Simulation summary

formula	system	theory	remark	result
amorphous-phase SiO₂, θ(F) = 4.1 nm⁻²	ligand transfer F* + Al(C2H5)3 → C2H5* + AlF(C2H5)2, which hands C2H5 to a top Si atom (originally bonded to 3 O and 1 F), 1.45 nm² cell	r2SCAN+rVV10	one patch of a glass that a learned potential made; the surface is metastable, as it has a lower form	new carbon–silicon bond length in the product 1.83 Å
bare (0001) face of hexagonal-phase La₂O₃	etch step CH3F(g) → CH3 (on 1 O) + F (on 3 La), with the surface's La-O formed (CH3F breaking its C-F bond), 1.20 nm² cell	RPBE//r2SCAN+rVV10	not checked against measurements	activation barrier relative to the adsorbed reactants 2.08 eV; TS energy relative to isolated reactants 2.09 eV; E_a (reverse) 2.91 eV
O₃ on the P-dimer-terminated InP(100)-(2×2) surface with one H on each dimer	coverage 0.72 per nm², intact	HSE06-D3//r2SCAN+rVV10	not checked against measurements; at best metastable, as a reacted form is lower in r2SCAN+rVV10; a bond of the surface opens	binding energy to the surface (negative if bound) -2.65 eV
amorphous In-Zn mixed oxide with a molar In-to-Zn ratio of 2:1	Zn atom (bonded to 5 O; 2.36 Å from the defect) at interstitial H (charge -1; as a hydroxyl; nearest metals Zn at 2.4 Å, Zn at 2.5 Å, Zn at 2.5 Å, Zn at 2.6 Å and In at 3.0 Å)	LAK on r2SCAN geometries	such values missed their lab check; a learned potential made the glass; it may ionize in a larger cell; metals trap two of the electrons, and in HSE06 such forms are almost never as stable as charge +1	⁶⁷Zn quadrupolar coupling constant C_Q -11.8 MHz